Simulation summary

We ran DD-r2SCAN on W in an interstitial position (W$_{i}$) in corundum (Al$_{2}$O$_{3}$) (total magnetic moment 1 μB for q = +1 and 0 μB for q = 0) (remark: such values missed their lab check) and found that its relaxation energy (charge +1, from the geometry of charge 0) is 1.15 eV, its Huang Rhys factor (charge +1, from the geometry of charge 0) is 13, its effective phonon energy (charge +1, along the +1/0 configuration coordinate) is 77 meV, its relaxation energy (charge 0, from the geometry of charge +1) is 1.13 eV, its Huang Rhys factor (charge 0, from the geometry of charge +1) is 13 and its effective phonon energy (charge 0, along the +1/0 configuration coordinate) is 76 meV.
We ran rev-vdW-DF2 on substitutional Mo at the Ti site 4.6 Å below the Si/Ti-terminated C54-TiSi$_{2}$(131) surface (indexed with a < b < c) (remark: this method missed its lab check on pure metals) and found that its substitution energy (Mo taken from solid Mo, Ti returned to solid Ti) is 0.23 eV.
When the reaction Ni(dmap)2(g) + 5 AlH3(N(CH3)3)(g) → NiAl3(s) + 2 AlH2(dmap)(g) + 5 N(CH3)3(g) + 11/2 H2(g) (dmap: 1-dimethylamino-2-propoxide) is calculated with ωB97M-V with measured sublimation enthalpies and rev-vdW-DF2's formation energy of the solid (remark: this method missed its lab check), the reaction enthalpy at 298 K is -3.70 eV.
When an O atom (bonded to 1 In, 2 Ga and 1 Zn; 3.99 Å from the defect) at an O vacancy (charge 0; the missing O was bonded to 3 In and 1 Ga; nearest metals Ga at 1.6 Å, In at 1.8 Å, In at 2.6 Å, In at 2.7 Å and Ga at 3.2 Å) in In-Ga-Zn oxide (amorphous, 1:4:1 metal atomic ratio) is calculated with DFT (r2SCAN) (remark: such values missed their lab check; a learned potential made the glass), the quadrupole coupling C_Q of ¹⁷O is 2.53 MHz and the field-gradient asymmetry η is 0.47.